1. BaRuPtO6 (P312), neutral Cu in an interstitial position, relative to the pure elements, supercell of 27 atoms: HSE06 hybrid DFT (remark: doubtful: it includes the strain energy of another functional's geometry) formation energy -2.2 eV
2. Zn2BiVO6 (P-1), As on the O site (site 1 of 6), 1-in-24 replacement: HSE06 hybrid DFT substitution energy 5.9 eV
3. Ni4AgAl5 (P4/mmm), neutral Ni-on-Ag antisite, 40-atom cell, from the pure elements: r2SCAN meta-GGA formation energy -0.7 eV
4. Au3CuIn (P2_1/c): PET-MAD-S 1.6 (machine-learned potential) mean atomic volume 17 Å3/atom
5. CrSi2 (Fddd): HSE12s calculated Eg (direct) 1.039 eV, hole conductivity effective mass (directional harmonic mean) 1.228 m_0 [expt.: CrSi2 (C40, P6222): hole mass = 5 m_e (density-of-states, approximate); CrSi2 (P6222): smallest direct gap = 0.67 eV (optical absorption)]
6. AuAsTe (Pca2_1), 2D sheet, 2 layers thick: HSE06+D3 CBM depth below vacuum 4.1 eV
7. V2AgO6 (P-1), (110) surface, 9.9 Å film: DFT (PBEsol) maximum local spin moment 0.419 μB
8. Nb13Au3 (Amm2), neutral Au vacancy (next to 3 Au and 11 Nb), 32-atom cell, Nb-rich: HSE06 hybrid DFT (remark: doubtful: it includes the strain energy of another functional's geometry) formation energy 2.5 eV
9. Ba5Ge2Bi (Fmmm), Al on the Ge site, 1-in-8 replacement: HSE06 hybrid DFT density of states N(E) averaged over approximately EF ± 0.4 eV 0.409 states/eV per atom
10. Zr2Rh2In (P4/mbm): DFT (PBEsol) second-order elastic constant C33 209.4 GPa, second-order elastic constant C44 65.30 GPa, Poisson's ratio νH in the Hill approximation 0.343, vL (polycrystal) 5.007 km/s, vt (polycrystal) 2.448 km/s, Debye characteristic temperature from elastic data 310.8 K
11. TaAsTe (Immm), (001) surface, film thickness 6.4 Å: DFT (PBEsol) work function 4.7 eV
12. AgSn5Sb4 (I4/mmm), (100) surface, film thickness 12.0 Å: DFT (PBEsol) work function 4.5 eV